- AgCuAl3 in I4mm: EAM (force field) elastic constant C44 41.37 GPa, Poisson's ratio (Hill average) 0.354
- Ca3Ag3As2Sb in P31m, Au substituting for Ag, 1 in 18: DFT (r2SCAN) substitution energy -0.1 eV
- TaW3 in P4/mmm, Ti substituting for W (next to 8 W), 1 in 24: hybrid DFT (HSE06) density of states within about 0.4 eV of the Fermi level 0.378 states/eV per atom
- VMo3 in Immm, (010) surface, 6.5 Å film: hybrid DFT (HSE06) (remark: doubtful: it includes the strain energy of another functional's geometry) surface energy 3.4 J/m2
- Ta2NbWSi8 in P2/m, neutral Nb_Ta (site 2 of 2), 24 atoms per supercell, pure elements as reference: MACE-MPA-0 (machine-learned potential) defect formation energy -0.3 eV
- Al2TaNbO8 in C2, neutral V_Al (site 1 of 2), calculated in a cell of 24 atoms: TPSS calculated widest gap near the Fermi level 2.162 eV, calculated gap between filled and empty levels 0.043 eV
- Na2PdCl6, neutral Na_Pd in a sheet, calculated in a cell of 36 atoms: optB86b-vdW work function 7.8 eV
- Sc3AgIn2(10-10) in P-3m1, thickness t = 12.8 Å: DFT (PBEsol) work function 3.6 eV
- CoOsF6 in R-3, (11-20) surface, 13.0 Å film: HISS calculated band gap 2.6 eV
- La3Zn2Ga(100) in Cmmm, thickness t = 5.2 Å: hybrid DFT (HSE06) work function 2.7 eV
- HfZrRu2Co8 in P-4m2: DFT (PBEsol) net moment 1.1 μB/atom
- Eu2MgZnAl6 in C222: PET-OMat-S (machine-learned potential) volume 22 Å³/atom
- V3Al in Pm-3n, As_Al, substitution level 1/8: DFT (r2SCAN) lattice constant a 4.775 Å, mean distance from the doped site to its 12 nearest neighbours 2.646 Å, change in volume per atom -0.704 %
- Mo3S2Se3Te in Cm: r2SCAN+D3(BJ) (remark: doubtful) mean electron mass 0.62 m_e
- Nb3Mo3CuAl in R3: DFT (r2SCAN) lattice constant a 7.124 Å, lattice constant c 8.681 Å
- MgGeP2 in I-42d: AK13 calculated widest gap near the Fermi level 2.439 eV, calculated gap between filled and empty levels 2.439 eV; vs lab value: MgGeP2 (sphalerite, F-43m): band gap = 2.0 eV
- Ba3FeNb2O9 in P-3m1: hybrid DFT (HSE06) largest spin moment on one atom 3.637 μB
- Hf5TaFe4(101) in P4/mmm, thickness t = 9.2 Å: SOGGA work function 3.9 eV
- TaRhZn2 in P4mm, neutral Zn-on-Rh antisite, 32-atom cell: MS1 density of states within about 0.4 eV of the Fermi level 0.474 states/eV per atom
- PtSbSe(010) in Pmn2_1, thickness t = 5.2 Å: MACE-MPA-0 (machine-learned potential) surface energy 1.1 J/m2
- Mg7In in Fm-3m: hybrid DFT (HSE06) (remark: doubtful) density of states within about 0.4 eV of the Fermi level 0.355 states/eV per atom
- HfAuIn in Cmcm: r2SCAN+SOC density of states within about 0.2 eV of the Fermi level 0.361 states/eV per atom
- Sb12Se2Te21 in P1, pair in the far arrangement: r2SCAN+D3(BJ) (remark: doubtful: it includes the strain energy of another functional's geometry) interaction energy of the pair (negative for attraction) -0.727 eV
- TiRhZn(11-20) in P-3m1, thickness t = 8.7 Å: hybrid DFT (HSE06) calculated band gap 0.0 eV
- thortveitite-type Sc2Ge2O7, vanadium substituting for Ge, substitution level 1/6: hybrid DFT (HSE06) lattice constant a 6.493 Å, lattice constant b 8.761 Å, lattice constant c 4.941 Å, mean distance from the doped site to its 4 nearest neighbours 1.793 Å, change in volume per atom 0.186 %
- BaSr2Ga2Si2, (010)-oriented film, roughly 12 angstroms thick, using the ordered phase's crystallographic axes, outermost barium atoms replaced by calcium: rev-vdW-DF2 density of states within about 0.2 eV of the Fermi level 0.517 states/eV per atom
- Y2ScIn3Se6 in C2/m, Pb_In (site 2 of 2), substitution level 1/12: hybrid DFT (HSE06) (remark: doubtful: it includes the strain energy of another functional's geometry) substitution energy 1.1 eV
- Pd2NiTe4 in C2/m: DFT (r2SCAN) lattice constant a 12.91 Å, lattice constant b 4.112 Å, lattice constant c 6.975 Å
- HfPt2Cu, (100)-oriented film, ~8 Å thick ({110} of the parent tetragonal lattice), outermost Cu replaced by Zn: DFT (r2SCAN) work function 4.6 eV
- VSb3Se8 in R-3m, 2D form, 1 layer thick: rVV10 (remark: doubtful) spin polarisation near the Fermi level 34.00 %
- Pt2In3 in P-3m1, Hf substituting for In (11-fold site), 11.1% Hf: hybrid DFT (HSE06) density of states within about 0.4 eV of the Fermi level 0.223 states/eV per atom
- Y6BiSe5(010) in C2/m, thickness t = 12.3 Å: DFT (PBEsol) density of states within about 0.2 eV of the Fermi level 0.463 states/eV per atom